Computed values

Crystal; Space group; Case; Method; Result
Na2CuFeO4; P2/m; -; r2SCAN+U; "mean atoms-in-molecules (AIM) charge on Na 0.86 e; mean atoms-in-molecules (AIM) charge on Cu 1.37 e; mean atoms-in-molecules (AIM) charge on Fe 1.88 e; mean atoms-in-molecules (AIM) charge on O -1.24 e"
LiEu4(CN2)3I3; P63/mmc; -; DFT-r2SCAN; "magnitude of the I quadrupole coupling constant 19.2 MHz; maximum iodine nuclear quadrupole resonance (NQR) frequency 5.70 MHz"
TaNbRh2Sn2; Pm; -; DFT-r2SCAN; "stiffness matrix element C11 275 GPa; stiffness matrix element C12 120 GPa; stiffness matrix element C13 130 GPa; stiffness matrix element C22 275 GPa; stiffness matrix element C23 130 GPa; stiffness matrix element C33 265 GPa"
Cs2Cu(CO3)2; C2/m; -; DFT-r2SCAN; b-axis hole effective mass 1.2 m_0
LiBaZr2F11; I4/m; -; DFT-HSE06; "theoretical E_g^dir 8.30 eV; theoretical band gap with SOC 8.30 eV"
AgMnF6; I4/mmm; -; r2SCAN+U; V/N 15.9 Å3/atom
MgMnF5; P21/c; -; r2SCAN+U; "convex hull distance ΔE_hull 35 meV atom⁻¹; crystal density 3.40 g/cm3"
Ba6In2N; Fm-3m; -; DFT-r2SCAN; "Ba 5p orbital occupancy per atom 6.0; mean energy of the filled barium 5p states measured from the Fermi level -14.18 eV; In 5s orbital occupancy per atom 1.7; mean energy of the filled indium 5s states measured from the Fermi level -4.67 eV; In 5p orbital occupancy per atom 3.2; mean energy of the filled indium 5p states measured from the Fermi level -0.60 eV"
Ba3Pa2O5N2; I4/mmm; -; DFT-r2SCAN; "m_e* (DOS) 5.3 m_0; conduction-band effective DOS at 300 K 3.1e+20 cm⁻³; energy offset of the second conduction band from the first 0.00 eV; m_h* 4.3 m_0; valence band DOS mass 3.2 m_0; effective density of states at the valence band edge at 300 K 1.4e+20 cm⁻³"
Tc(SO4)2; C2/c; -; r2SCAN+rVV10; theoretical E_g^dir 2.31 eV
Na3Np2VN6; C2/m; -; DFT-HSE06; theoretical E_g^dir 1.45 eV
(H3O)2SnCl6·8H2O; P21/c; -; r2SCAN+rVV10; conduction-band effective mass 5.70 m_0
Y5ZrPt6; Immm; -; DFT-r2SCAN; "reflectance dip wavelength 400 nm; reflectance at the dip 27 %"
Fr3RhCl6; C2/m; -; r2SCAN+rVV10; "convex hull distance ΔE_hull 36 meV atom⁻¹; crystal density 4.79 g/cm3; SOC-corrected formation energy -1.756 eV per atom"
PdCu6Au5; Immm; -; DFT-r2SCAN; total DOS at the Fermi energy calculated with SOC 0.25 per eV per atom
Sn3(PO4)F3; R3; 119Sn Mössbauer spectrum; DFT-r2SCAN; "Sn Mössbauer isomer shift with respect to CaSnO3 or SnO2 3.39 mm/s; QS(Sn) 2.12 mm/s; principal EFG component V_zz at the Sn site -25.2 ×10²¹ V/m²; quadrupole asymmetry parameter for tin 0.33"
Y2Ga2Se; R-3m; -; DFT-r2SCAN; "rigidity modulus 56.6 GPa; Young modulus 136 GPa; ν 0.21; crystal density 5.89 g/cm3; bulk modulus under hydrostatic loading 75.5 GPa; A_U 0.55"
SrLaPt2Zn2; P-3m1; -; DFT-r2SCAN; "stiffness matrix element C11 110 GPa; stiffness matrix element C12 102 GPa; stiffness matrix element C13 49.9 GPa; stiffness matrix element C33 69.8 GPa; stiffness matrix element C44 21.0 GPa; stiffness matrix element C14 -1.4 GPa"
Zr4Ru3Rh; Pmmm; -; DFT-r2SCAN; "mean atoms-in-molecules (AIM) charge on Zr 1.55 e; mean atoms-in-molecules (AIM) charge on Ru -1.55 e; mean atoms-in-molecules (AIM) charge on Rh -1.55 e"
HfCo3B2; P6/mmm; -; DFT-r2SCAN; "spectral width of the hyperbolic regime 0.00 eV; absorptive part ε_2 of the interband dielectric function averaged from 800 to 2500 nm 33"
Rb2AmTe3O12; R-3m; -; DFT-r2SCAN; conduction-band effective mass 5.80 m_0
NiRhBi2; P-3m1; -; DFT-r2SCAN; "ħω_p 6.05 eV; Fermi-surface rms average of v_F 6.92 ×10⁵ m/s; λ × ρ_0 9.86 ×10⁻¹⁶ Ω m²; smallest intraband plasma frequency 4.98 eV; ω_p,max 6.51 eV; ρ × λ (best axis) 8.52 ×10⁻¹⁶ Ω m²"
Au6SiBi2; Fm-3m; -; DFT-r2SCAN; E_f 0.09 eV per atom
ordered Hf2Sn0.5Ge0.5; P4/mcc; 119Sn Mössbauer spectroscopy; DFT-r2SCAN; "Sn Mössbauer isomer shift with respect to CaSnO3 or SnO2 1.67 mm/s; QS(Sn) -1.38 mm/s; principal EFG component V_zz at the Sn site 16.7 ×10²¹ V/m²; quadrupole asymmetry parameter for tin 0.00"
ZrV2P; Cmcm; -; DFT-r2SCAN; bulk modulus B_0 175 GPa
Fe3Sb2O4Br4; Cmce; -; r2SCAN+U+rVV10; "mean atoms-in-molecules (AIM) charge on Fe 1.36 e; mean atoms-in-molecules (AIM) charge on Sb 1.93 e; mean atoms-in-molecules (AIM) charge on O -1.32 e; mean atoms-in-molecules (AIM) charge on Br -0.67 e"
HfZrNi4Al2; P-6m2; -; DFT-r2SCAN; "principal EFG component V_zz at the Hf site -17.4 ×10²¹ V/m²; quadrupole asymmetry parameter for hafnium 0.00; magnitude of the Hf quadrupole coupling constant 1421 MHz; maximum hafnium nuclear quadrupole resonance (NQR) frequency 304 MHz; principal EFG component V_zz at the Zr site -6.83 ×10²¹ V/m²; quadrupole asymmetry parameter for zirconium 0.00"
Tl2PbCu(NO2)6; Fmmm; -; DFT-r2SCAN; "rigidity modulus 14.1 GPa; Young modulus 37.4 GPa; ν 0.33; crystal density 5.18 g/cm3; bulk modulus under hydrostatic loading 35.9 GPa; A_U 1.3"
Pd5SbSe; P4/mmm; -; DFT-r2SCAN; "Pd 4d projected DOS at the Fermi level (states/eV per Pd atom) 0.51; Sb 5s projected DOS at the Fermi level (states/eV per Sb atom) 0.20; Sb 5p projected DOS at the Fermi level (states/eV per Sb atom) 0.64; Se 4p projected DOS at the Fermi level (states/eV per Se atom) 0.58"
Ag2HF3; P-1; -; DFT-r2SCAN; "principal EFG component V_zz at the H site 1.09 ×10²¹ V/m²; quadrupole asymmetry parameter for hydrogen 0.04; magnitude of the H quadrupole coupling constant 0.075 MHz; maximum hydrogen nuclear quadrupole resonance (NQR) frequency 0.057 MHz"
BaMgAuAl2; Imm2; -; DFT-r2SCAN; "volume-normalised absorption cross-section of a small spherical particle in water over 400–700 nm 19 μm²/μm³; volume-normalised absorption cross-section of a small spherical particle in water over 700–1350 nm 5.4 μm²/μm³"
CrCmO3; Pnma; -; r2SCAN+U; "largest sphere-integrated spin magnetisation 6.38 μB; average spin splitting in the highest 1 eV of occupied states 0.016 eV; average spin splitting in the lowest 1 eV of unoccupied states 0.012 eV; energy of the lowest competing magnetic order relative to the lowest altermagnetic order 2.5 meV per magnetic atom"